First-principles data

compound, symmetry, system, functional, remark, E_f [eV]
NbWS3Te, P3m1, "neutral S vacancy (site 2 of 3), 24-atom cell, from the pure elements", MACE-MPA-0 (machine-learned potential), doubtful: it includes the strain energy of another functional's geometry, 2.4